Calculated properties

HSE06 hybrid DFT predicts that Ti₂W₂N₃ in I4/mmm, no. 139 has a heat of formation of -1.01 eV/atom.
r2SCAN+SOC gives CsRb3H4Po4 in Imm2 (remark: doubtful: it includes the strain energy of another functional's geometry) a heat of formation of -0.57 eV/atom.
DFT (PBEsol) gives RhCu₂Al₄ in Cmmm, no. 65 a heat of formation of -0.50 eV/atom.
r2SCAN meta-GGA predicts that TiNbIn2 in P4/mmm has a heat of formation of -0.17 eV/atom.
DFT-LDA predicts that W₅Nb₃ in Pm, no. 6 (remark: doubtful: it includes the strain energy of another functional's geometry) has a heat of formation of 0.15 eV/atom.
MS-PBEl predicts that TaTiSi₂C₄ in P3m1, no. 156 has a heat of formation of -0.06 eV/atom.
r2SCAN meta-GGA gives WRuIrCo in Pmmm, no. 47 a heat of formation of -0.09 eV/atom.
optB88-vdW predicts that Ti6PdSn2 in P-62m (remark: doubtful: it includes the strain energy of another functional's geometry) has a heat of formation of -0.24 eV/atom.
PET-MAD-S 1.6 (machine-learned potential) gives ordered Sn₀.₂Ge₀.₂Si₀.₆ in R3m, no. 160 a heat of formation of 0.11 eV/atom.
optB88-vdW gives La₂Rh in Fm3̄m, no. 225 a heat of formation of -0.48 eV/atom.
HSE06 hybrid DFT gives AgScSnO₄ in I4̄, no. 82 a heat of formation of -1.85 eV/atom.
revTPSS gives V₂Al₃ in C2/m, no. 12 (remark: doubtful: it includes the strain energy of another functional's geometry) a heat of formation of -0.23 eV/atom.